First-principles data

r²SCAN predicts that Ga4N3Sb (P3m1, No. 156) has a DOS within ~0.2 eV of EF of 0.117 states/eV per atom. HSE12 predicts that PtAu5 (C2/m, No. 12) (at 8 GPa) has a DOS within ~0.2 eV of EF of 0.232 states/eV per atom. LDA (VWN)+SOC predicts that 1T-TaS2 (P-3m1) has a DOS within ~0.2 eV of EF of 0.540 states/eV per atom and a mean magnitude of the group velocity on the Fermi surface of 4.940 10⁵ m/s. HSE06 predicts that Nb2MoPt (P4/mmm, No. 123) (lattice parameters set to Nb2MoCu values) has a DOS within ~0.2 eV of EF of 0.739 states/eV per atom and a mean magnitude of the group velocity on the Fermi surface of 4.650 10⁵ m/s. HSE03 predicts that Sn2Ge4SiC (Fmm2, No. 42) (uniaxially strained by +2.4% along [001]) has a DOS within ~0.2 eV of EF of 0.020 states/eV per atom, an energy difference ΔE with respect to the unstrained lattice of 4.021 meV/atom and a uniaxial stress (+ tensile, − compressive) of 2.496 GPa. r²SCAN predicts that ScZrCo4 (F-43m, No. 216) has a DOS within ~0.2 eV of EF of 1.023 states/eV per atom, an isotropically averaged Drude plasma energy of 3.200 eV and a ρ × λ (directional average) of 11.41 10⁻¹⁶ Ω m². MS2 gives HgO (R3m, No. 160) (lattice parameters set to CdO values) a DOS within ~0.2 eV of EF of 0.099 states/eV per atom. BLYP predicts that AlZrZnSn (Pmmm, No. 47) has a DOS within ~0.2 eV of EF of 0.471 states/eV per atom and a mean magnitude of the group velocity on the Fermi surface of 5.899 10⁵ m/s. r²SCAN predicts that YPdCd4 (F-43m, No. 216) (lattice parameters set to YPdAu4 values) has a DOS within ~0.2 eV of EF of 0.628 states/eV per atom, an isotropically averaged Drude plasma energy of 3.611 eV and a ρ × λ (directional average) of 15.36 10⁻¹⁶ Ω m². rev-vdW-DF2 gives NiB (I41/amd, No. 141) a DOS within ~0.2 eV of EF of 0.591 states/eV per atom and a total energy with respect to the Cmcm structure of 14.17 meV/atom. LDA gives NiAs-type AlAs ((0001) biaxial strain, ε = +1.2%) a DOS within ~0.2 eV of EF of 0.180 states/eV per atom, a mean magnitude of the group velocity on the Fermi surface of 7.181 10⁵ m/s, an energy difference ΔE with respect to the unstrained lattice of 2.151 meV/atom and an average in-plane normal stress (+ tensile, − compressive) of 1.756 GPa. AM05 gives YAlSi (Cmcm, No. 63) a DOS within ~0.2 eV of EF of 0.338 states/eV per atom. MVS predicts that Sc2TaNbGe2 (P-4m2, No. 115) has a DOS within ~0.2 eV of EF of 0.898 states/eV per atom. r²SCAN gives NbRuNiAl (I-4m2, No. 119) a DOS within ~0.2 eV of EF of 0.608 states/eV per atom and a mean magnitude of the group velocity on the Fermi surface of 2.451 10⁵ m/s. HSE06 gives Pd4InGaAl4 (C2/m, No. 12) (uniaxially strained by -3% along [001]) a DOS within ~0.2 eV of EF of 0.213 states/eV per atom, an energy difference ΔE with respect to the unstrained lattice of 7.359 meV/atom and a uniaxial stress (+ tensile, − compressive) of -4.821 GPa. rMS-RPBEl predicts that Sc2TiN3 (Immm) has a DOS within ~0.2 eV of EF of 0.236 states/eV per atom. LDA gives La4Mg3Ga (R-3m) (at 3 GPa) a DOS within ~0.2 eV of EF of 0.875 states/eV per atom. r2SCAN+rVV10 predicts that CaPdAlSi2 (I-4m2, No. 119) has a DOS within ~0.2 eV of EF of 0.207 states/eV per atom. MS-B86bl predicts that GeSi3 (Cc, No. 9) has a DOS within ~0.2 eV of EF of 0.050 states/eV per atom. PBEsol predicts that Si3Al5 (Cmmm, No. 65) (remark: doubtful) has a DOS within ~0.2 eV of EF of 0.382 states/eV per atom. HSE12s gives TiPtAg (I4mm) a DOS within ~0.2 eV of EF of 0.308 states/eV per atom, a mean magnitude of the group velocity on the Fermi surface of 5.372 10⁵ m/s, a G_VRH of 62.97 GPa, a Hill-averaged Young's modulus of 166.9 GPa, a second-order elastic constant C11 of 223.3 GPa and a second-order elastic constant C12 of 179.0 GPa. LDA predicts that TiRhPdCu (Pmmm, No. 47) (lattice parameters set to ZrRhPdCu values) has a DOS within ~0.2 eV of EF of 0.331 states/eV per atom and a mean magnitude of the group velocity on the Fermi surface of 2.850 10⁵ m/s. r²SCAN predicts that Mo5W (C2/m, No. 12) has a DOS within ~0.2 eV of EF of 0.533 states/eV per atom. vdW-DF-cx gives AgGaTe2 (R3m, No. 160) a DOS within ~0.2 eV of EF of 0.257 states/eV per atom and a mean magnitude of the group velocity on the Fermi surface of 3.529 10⁵ m/s. r²SCAN predicts that AgCuIn (I4mm, No. 107) ((100) biaxial strain, ε = -3%) has a DOS within ~0.2 eV of EF of 0.237 states/eV per atom, a mean magnitude of the group velocity on the Fermi surface of 12.14 10⁵ m/s, an energy difference ΔE with respect to the unstrained lattice of 1.132 meV/atom and an average in-plane normal stress (+ tensile, − compressive) of -0.522 GPa. HSE06 gives VTaMoRu (P4mm, No. 99) a DOS within ~0.2 eV of EF of 0.247 states/eV per atom and a mean magnitude of the group velocity on the Fermi surface of 4.594 10⁵ m/s. LDA (VWN) predicts that HfMo3 (P4/mmm, No. 123) has a DOS within ~0.2 eV of EF of 0.735 states/eV per atom and a mean magnitude of the group velocity on the Fermi surface of 6.134 10⁵ m/s. PBEsol predicts that Pb7Si3 (R3m, No. 160) has a DOS within ~0.2 eV of EF of 0.441 states/eV per atom. HSE06 predicts that GdSnN (P4/nmm, No. 129) has a DOS within ~0.2 eV of EF of 0.369 states/eV per atom, a near-EF spin polarization of 40.11 % and a largest on-site spin moment of 6.931 μB. HSE06 predicts that VPtSi (P63/mmc) has a DOS within ~0.2 eV of EF of 0.213 states/eV per atom, a near-EF spin polarization of -9.85 % and a largest on-site spin moment of 2.387 μB. rev-vdW-DF2 predicts that Ba2ScO3 (Immm, No. 71) (uniaxially strained by +0.75% along [001]) has a DOS within ~0.2 eV of EF of 0.129 states/eV per atom, an energy difference ΔE with respect to the unstrained lattice of 0.451 meV/atom and a uniaxial stress (+ tensile, − compressive) of 0.933 GPa. SCAN predicts that Y2AgSi (Amm2, No. 38) has a DOS within ~0.2 eV of EF of 0.598 states/eV per atom and a mean magnitude of the group velocity on the Fermi surface of 2.911 10⁵ m/s.